GGA-PBE run on rock-salt SiC (Fm-3m) (remark: doubtful: it includes the strain energy of another functional's geometry) finished: energy relative to the P3m1 structure = 742.8 meV/atom